The complex formed by Zn incorporated on the Al sublattice and C incorporated on the Al sublattice in alpha-aluminum(III) oxide (R-3c) (+2 charge state, S = 1, near-C1 symmetry) was studied in r2SCAN on HSE06 geometries, where its net spin on all the Al atoms equals -0.03 electrons, its net spin on all the C atoms equals 0.00 electrons, its net spin on all the O atoms equals 1.98 electrons and its net spin on all the Zn atoms equals 0.05 electrons.

The complex formed by Ge incorporated on the Al sublattice and C incorporated on the N sublattice in AlN (aluminium nitride) (net charge -1, electron spin 1/2, roughly Cs local symmetry) was studied in DD-PBE0 on HSE06 geometries (remark: this charge is never the stable one), where its net spin on all the Al atoms equals 0.18 electrons, its net spin on all the C atoms equals 0.00 electrons, its net spin on all the Ge atoms equals 0.28 electrons and its net spin on all the N atoms equals 0.53 electrons.